With LDA, we obtain for monoclinic Zn2Ta3O8 [C2/m, #12] a formation energy per atom of -2.53 eV atom⁻¹.
Calculations on 4H-Ge [P63/mmc, #194] (+3% uniaxial deformation along [0001]) with r2SCAN yield an average transverse strain of -0.306 %.